Simulation summary

| crystal | symmetry | case | theory | remark | ΔH$_f$ [eV per atom] |
|---|---|---|---|---|---|
| Au$_4$Ag$_3$ | Immm, #71 | - | optB88-vdW | doubtful: it includes the strain energy of another functional's geometry | -0.04 |
| Al$_2$SbAs | P$\bar{6}$m2, #187 | - | LDA | doubtful: it includes the strain energy of another functional's geometry | -0.12 |
| C$_{10}$H$_8$I$_2$N$_2$Ni | C2/c, #15 | - | HSE06 | doubtful: it includes the strain energy of another functional's geometry | -0.09 |
| C$_{20}$H$_{12}$Cl$_2$N$_4$O$_4$ | Cc, #9 | - | rVV10 | - | -0.21 |
| La2LuAlO6 | I4/m | - | r2SCAN | - | -3.68 |
| TaW$_4$Co$_4$ | I4/mmm, #139 | - | r2SCAN | - | 0.31 |
| NbPtS$_2$Se$_2$ | Cm, #8 | - | optB88-vdW | doubtful: it includes the strain energy of another functional's geometry | -0.70 |
| MgZn2HgSe4 | I-4 | - | HSE06 | - | -0.86 |
| YTaNi$_2$Sn$_2$ | R3m, #160 | - | LAK | doubtful: it includes the strain energy of another functional's geometry | -0.39 |
| Mo$_2$AlCo$_5$ | Amm2, #38 | - | SevenNet-l3i5 (machine-learned potential) | - | -0.14 |
| Cs$_5$AuO$_2$S | P4/mmm, #123 | - | HSE06 | - | -0.99 |
| InGa$_2$AuP$_4$ | P$\bar{4}$2m, #111 | - | PBEsol | - | -0.13 |
| Ca$_2$BO$_3$F | R$\bar{3}$c, #167 | - | r2SCAN | - | -3.17 |
| C$_8$H$_4$N$_2$O$_2$ | P2$_1$/c, #14 | - | LDA | doubtful: it includes the strain energy of another functional's geometry | -0.23 |
| Hf$_4$Pd$_4$BiSb$_3$ | Fmm2, #42 | - | MACE-MPA-0 (machine-learned potential) | doubtful: it includes the strain energy of another functional's geometry | -0.47 |
| SrIn | R$\bar{3}$m, #166 | optimized from the CuPt prototype | r2SCAN | - | -0.29 |
| Co$_2$PtNi | P4/mmm, #123 | - | LDA | doubtful: it includes the strain energy of another functional's geometry | -0.03 |
| Hg$_6$STe$_5$ | P3m1, #156 | - | SCAN+rVV10 | - | -0.12 |
| BeCuGaS$_3$ | Cc, #9 | - | MACE-MPA-0+D3(BJ) (machine-learned potential) | - | -0.80 |
| Hf$_3$TaAl$_2$C$_2$ | P$\bar{6}$m2, #187 | - | PBEsol | - | -0.69 |
| LaYTa$_2$O$_8$ | P2, #3 | - | r2SCAN | - | -3.57 |
| Ga$_4$STe$_5$ | C2/m, #12 | - | r2SCAN | - | -0.20 |
| UCuSb | P63/mmc | - | HSE06 | doubtful: it includes the strain energy of another functional's geometry | -0.37 |
| Ta2Co3Al3 | P4mm | - | PBEsol | - | -0.27 |